compound; case; functional; remark; initial-state Al 2p core-level shift ΔEB with respect to the perfect crystal for the atom at 3.0 Å from the defect centre [eV]; initial-state Al 2p core-level shift ΔEB with respect to the perfect crystal for the atom at 3.1 Å from the defect centre [eV]; initial-state Al 2p core-level shift ΔEB with respect to the perfect crystal for the atom at 3.3 Å from the defect centre [eV]; Al 2p core-electron binding energy shift ΔCEBE referenced to defect-free bulk (initial-state model, mean of 2 atoms at a distance of 3.6 Å from the defect centre) [eV]; average initial-state Al 2p core-level shift (CLS, binding-energy scale) from pristine bulk for 2 atoms in the shell 3.8 Å from the defect center, lower in value of the shell's 2 environments [eV]; initial-state ΔEB(Al 2p) w.r.t. perfect crystal (one atom at r = 3.8 Å from defect center, higher-valued of 2 site types at this r) [eV]
Al1 N1; Ga-N pair (Ga_Al–N_i), charge +3; r2SCAN meta-GGA; such values missed their lab check, which had only other elements; 2.15; 1.80; 1.84; 1.13; 1.12; 1.22